PBEsol on HSE06 geometries predicts that a Si dangling bond (backed by three C) with P in place of the Si (charge 0; 0.5 Å into the 4H-SiC from the interface at the Si face (0001) of 4H-SiC; nearest its centre are P at 0.0 Å, C at 1.9 Å and C at 1.9 Å) in a stack of 4H-SiC with SiO2 films on its polar faces (model 3) (remark: atoms' shifts narrowly missed their lab check; one small model of the interface) has an initial-state C 1s binding-energy shift caused by the defect (mean over 3 atoms 1.9 Å from the defect's centre) of 0.43 eV, an initial-state Si 2p binding-energy shift caused by the defect (mean over 2 atoms 3.0 Å from the defect's centre) of 0.05 eV, an initial-state Si 2p binding-energy shift caused by the defect (mean over 2 atoms 3.1 Å from the defect's centre) of 0.05 eV, an initial-state Si 2p binding-energy shift caused by the defect (mean over 3 atoms 3.2 Å from the defect's centre, the lower in value of 2 sorts there) of -0.05 eV, an initial-state Si 2p binding-energy shift caused by the defect (one atom 3.2 Å from the defect's centre, the higher in value of 2 sorts there) of 0.07 eV and an initial-state O 1s binding-energy shift caused by the defect (one atom 3.2 Å from the defect's centre) of 0.00 eV.